## monoclinic HfMoO5 (#15)
WC results
calculated band gap: 2.19 eV